{"formula": "fluorinated monoclinic ZrO2(001), with 7.5 bridging F per nm²", "case": "etch step *ZrF2 + *O + HF(g) + H2O(g) → *ZrF2-F + *O-H + H2O(g) (HF splitting its H-F bond over ZrF2 and O, with H2O as the proton's relay), supercell cross-section 1.07 nm²", "xc": "r2SCAN+rVV10", "zero-point correction ΔE_ZPE to the adsorption energy of the co-adsorbed reactant pair [eV]": 0.18, "ΔE_ZPE (separated reactants → separated products) [eV]": 0.10}
{"formula": "a-Si3N4 (NH2 areal density = 4.3 nm⁻², NH areal density = 4.3 nm⁻²)", "case": "etch step (*N)SiF3 + HF(g) + HF(g) → *NH + HF(g) + SiF4(g) (HF breaking the last Si-N back bond, with a second HF as the proton's relay; once the site has reacted with 2 HF), reacting Si initially has nearest neighbors F at 1.57, 1.58 and 1.59 Å and N at 1.68 Å and loses its bond to the one at 1.68 Å, 1.16 nm² cell", "xc": "r2SCAN+rVV10", "remark": "a proton is already shared or passed in the adsorbed state; one patch of a glass that a learned potential made; one site of one small amorphous model; the reference surface relaxed to a lower form; the surface is metastable, as it has a lower form", "zero-point correction ΔE_ZPE to the adsorption energy of the co-adsorbed reactant pair [eV]": 0.16}
{"formula": "fluorinated cubic bixbyite Y2O3(111) with F density 9.3 nm⁻²", "case": "etch step *YF2 + *O + HF(g) + HF(g) → *YF2-F + *O-H + HF(g) (HF splitting its H-F bond over YF2 and O, with a second HF as the proton's relay), site Y initially bonded to O at 2.20, 2.22, 2.28, 2.33 Å and F at 2.29, 2.38 Å, 1.94 nm² cell", "xc": "r2SCAN+rVV10", "remark": "the surface has many forms, and lower ones may exist", "zero-point correction ΔE_ZPE to the adsorption energy of the co-adsorbed reactant pair [eV]": 0.15, "ΔE_ZPE (separated reactants → separated products) [eV]": 0.10}
{"formula": "(101)-oriented α-cristobalite SiO2 with 4.9 single surface silanol groups per square nanometer", "case": "etch step (*O)SiF3 + H2O(g) + H2O(g) → *OH + H2O(g) + SiF3(OH)(g) (H2O breaking the last Si-O back bond, with a second H2O as the proton's relay; once the site has reacted with 2 HF), supercell cross-section 1.63 nm²", "xc": "r2SCAN+rVV10", "zero-point correction ΔE_ZPE to the adsorption energy of the co-adsorbed reactant pair [eV]": 0.25, "ΔE_ZPE (separated reactants → separated products) [eV]": 0.05}